DFT results

Cr2PdTe6, neutral vacancy on the tellurium sublattice in a sheet, supercell size: 36 atoms by r2SCAN+rVV10 (remark: doubtful: the moment doesn't fit the electron count, so bands are partly filled on this k-mesh) => total magnetic moment per cell 21.33 μ_B, largest atomic spin magnetic moment 3.217 μ_B
IrCo3Te8 (C2/m), two-dimensional structure, 2-layer by DFT-LDA (remark: doubtful) => WF 4.96 eV
Sn3Si5 (Pm), Er substituting for Sn (site 1 of 3), 1 in 12 by HISS => calculated widest band gap in the vicinity of the Fermi level 0.393 eV, calculated E_gap (HOMO-LUMO) 0.000 eV
Ga3PAs2 (C2221) by PET-MAD-S 1.6 (machine-learned potential) => atomic volume 21.9 A^3/atom